Calculations on Ba3Cu6SiGe2 in C2/m with PBEsol yield a volume of 21 A^3/atom.
With r2SCAN, we obtain for Mg8AuAl2 in Immm a volume of 21 A^3/atom.
With r2SCAN, we obtain for MgIn2Ga2 in P4/mbm a volume of 22 A^3/atom.
With PBEsol, we obtain for Hf3Si2 in P4/mbm a volume of 18 A^3/atom.